First-principles data

* a-In-Zn-O (cation ratio In:Zn = 1:2), In atom (bonded to 6 O; 3.86 Å from the defect) at an O vacancy holding one H (charge -1; as H on metal; the missing O was bonded to 2 In and 2 Zn; nearest metals Zn at 1.9 Å, Zn at 2.0 Å, In at 2.2 Å, In at 2.4 Å and Zn at 3.3 Å): r2SCAN (remark: such values missed their lab check, which had only other elements; a learned potential made the glass; it may ionize in a larger cell; metals trap two of the electrons, and in HSE06 such forms are almost never as stable as charge +1; the sign means little, as η is near 1) quadrupole coupling C_Q of ¹¹⁵In 92 MHz, field-gradient asymmetry η 0.97
* amorphous 2:2:1 indium-gallium-zinc oxide, In atom (bonded to 6 O at 2.08 to 2.61 Å), undefected host, quenched structure no. 8: HSE06 on r2SCAN geometries (remark: such values missed their lab check, which had only other elements; a learned potential made the glass) quadrupole coupling C_Q of ¹¹⁵In -214 MHz